DFT results

The V_Y⁰ defect (next to 1 Ag, 12 Ni and 3 Y) in Y₃Ni₈Ag [Cm, no. 8] (36-site supercell) was studied in DFT (r2SCAN), where its density of electronic states g(E) within roughly 0.4 eV on either side of the Fermi level equals 0.890 states/eV per atom. The (0 0 1) surface plane of PdAu₂Sn₂ [C2/c, no. 15] (film 9.8 angstroms in thickness) was studied in hybrid DFT (HSE06), where its work function Φ equals 4.50 eV. The (11-20) surface plane of CaPtP [P6₃/mmc, no. 194] (film 4.0 angstroms in thickness) was studied in rev-vdW-DF2, where its density of electronic states g(E) within roughly 0.2 eV on either side of the Fermi level equals 0.787 states/eV per atom. Within DFT (r2SCAN), the Mn_Fe⁰ defect in MnFeB₂ [Amm2, no. 38] (24-site supercell) is found to have an average nearest-neighbor outward relaxation at the defect site of -0.006 angstrom and a maximum host-atom displacement Δr_max of 0.022 angstrom. Within MACE-MPA-0 (machine-learned potential), Ba₂Mg₃Pt₂ [C2/m, no. 12] is found to have a Hill-averaged shear modulus GH of 22.73 GPa, a Hill-averaged Young's modulus of 57.06 GPa, a Poisson's ratio (Voigt–Reuss–Hill average) of 0.255, an aggregate compressional wave velocity VP of 3.269 km s⁻¹, a polycrystalline transverse sound velocity of 1.874 km s⁻¹ and a Debye temperature derived from elastic moduli of 206.5 K. Within HSEsol+SOC, Sc₅IrNi₄ [P4/mmm, no. 123] is found to have a theoretical band gap of 0.00 eV. Y₂NiN₂ [I4/mmm, no. 139] was studied in MACE-MPA-0 (machine-learned potential), where its mean atomic volume equals 14.4 Å3/atom. Within DFT (r2SCAN), the Au_Zn⁰ defect (next to 8 Au, 1 Ge and 5 Zn) in Au₅Zn₄Ge [P4/mmm, no. 123] (40-atom host supercell, chemical potentials taken from the elemental phases) is found to have an E_form of 0.33 eV. The V_I⁰ defect in K₂TeBr₄I₂ [C2/m, no. 12] (36-site supercell) was studied in DFT (r2SCAN), where its theoretical largest eigenvalue gap in the neighborhood of the Fermi level equals 0.862 eV and its theoretical energy gap between occupied and unoccupied states equals 0.862 eV. The V_P⁰ defect (5-fold site) in Y₂Ni₄CuP₃ [P-4m2, no. 115] (40-site supercell) was studied in DFT (r2SCAN), where its average nearest-neighbor outward relaxation at the defect site equals -0.383 angstrom and its maximum host-atom displacement Δr_max equals 1.671 angstrom. Gd substituting for In in InTe [Fm-3m] (1 in 16) was studied in DFT (r2SCAN), where its density of electronic states g(E) within roughly 0.4 eV on either side of the Fermi level equals 0.430 states/eV per atom, its spin polarization ratio near the Fermi energy equals 0.22 %, its net magnetic moment of the simulation cell (spin only) equals 7.262 μ_B and its largest single-site spin moment (m_max) equals 7.086 μ_B. Np2O2IBr [Imma] was studied in rev-vdW-DF2, where its density equals 8.711 g/cc, its ⟨dNN⟩ equals 2.619 angstrom, its a-axis lattice constant equals 5.557 angstrom, its unit cell dimension b equals 5.572 angstrom, its unit-cell edge length c equals 17.56 angstrom and its I–neighbour distance averaged over the 17 closest atoms equals 3.747 angstrom. IrIn2O6 [Pnnm] was studied in DFT (PBEsol), where its density of electronic states g(E) within roughly 0.4 eV on either side of the Fermi level equals 0.558 states/eV per atom. A sheet of PbMnBr4 [P2/m] (3 layers) was studied in HLE16, where its E_vac − E_CBM equals 5.36 eV. The (100) surface of Au2In2Bi [Cmc21] (8.6 Å film) was studied in DFT (PBEsol), where its specific surface energy equals 0.66 J/m². Within DFT (PBEsol), SnSiO₄ [I4₁md, no. 109] is found to have an electron effective mass of 0.28 mₑ.